Computed values

Task: estimate the r2SCAN+SOC result for a (112̄0)-oriented surface of AuPt₂Sr₆ (space group P3̄1m) (film thickness 11.1 Å) (remark: doubtful: it includes the strain energy of another functional's geometry).
Answer: γ_surf 0.6 J m⁻²

Q: What does HSE give for Zn-site Cd (CdZn) in ZnPdF₆ (space group R3̄) (sublattice concentration 1/4) (remark: doubtful: it includes the strain energy of another functional's geometry)?
A: The substitution energy E_sub is 0.5 eV.

Q: What does PET-OMat-S (machine-learned potential) give for ordered BaMnAl₀.₅In₂.₅ (space group I4/mmm) (remark: not the ground state)?
A: The ΔHf is -0.2 eV atom⁻¹.

Q: What does PET-OMat-S (machine-learned potential) give for a (111)-oriented surface of Pt₃Ir (space group Pm3̄m) (film thickness 13.5 Å)?
A: The γ_surf is 1.5 J m⁻².

Task: estimate the GGA-PBEsol result for a (112̄0)-oriented surface of CuSrO₆I (space group P312) (film thickness 10.3 Å) (remark: doubtful).
Answer: γ_surf 1.1 J m⁻²

Task: estimate the r2SCAN+rVV10 result for Ta4VMn5 (space group P4/mmm).
Answer: density of states within about 0.2 eV of the Fermi energy 0.240 states/eV per atom

Q: What does MGGAC give for a thin film exposing the (110) face of Al₂Ca₄N (slab thickness of about 8 Å, surface indexed in the ordered cell)?
A: The density of states within about 0.2 eV of the Fermi energy is 0.330 states/eV per atom.

Task: estimate the EAM (force field) result for Co2AgAl4 (space group R-3m) (remark: doubtful: it relaxed to a cell whose proportions differ from the given one's by over 8%).
Answer: lowest zone-center optical phonon frequency (negative if imaginary) 48.26 cm^-1

Q: What does PET-OMAD-S (machine-learned potential) give for a (110)-oriented surface of Na₃BrI₂ (space group I4/mmm) (film thickness 15.7 Å)?
A: The γ_surf is 0.1 J m⁻².

Q: What does GGA-PBEsol give for Al-site In (InAl) (site 1 of 3) in Al₈CoHf₂ (space group Cmmm) (sublattice concentration 1/24)?
A: The density of states within about 0.4 eV of the Fermi energy is 0.376 states/eV per atom.

Task: estimate the GGA-PBEsol result for a neutral Fe-on-Co antisite (FeCo) (next to 1 Co, 4 Fe and 7 Ni) in Ni₅Co₄Fe₃ (space group P2/m) (calculated in a cell of 24 atoms).
Answer: mean outward displacement of first-shell atoms from the defect site 0.010 Å and maximum host-atom displacement Δr_max 0.024 Å

Task: estimate the GGA-PBEsol result for NiPt₃AgFe₅ (space group Pmm2).
Answer: calculated electronic band gap 0.0 eV